DFT results

1. Cu6ScO8Cl (Fm-3m): r²SCAN E_form -1.3 eV per atom
2. VFePd6 (P4/mmm): r²SCAN μ_0M_s 0.60 T, spin polarisation at the Fermi level 17 %
3. Ca2CrZrO6 (P21/c): r2SCAN+U elastic shear modulus 99.0 GPa, E-modulus 251 GPa, Poisson ratio (ν) 0.27, ρ 4.53 g/cm3, bulk modulus under hydrostatic loading 179 GPa, universal elastic anisotropy (A_U) 0.12
4. Bi2O2(AsO4) (P21/c): r²SCAN average Bi Bader charge 2.13 e, average As Bader charge 2.81 e, average O Bader charge -1.18 e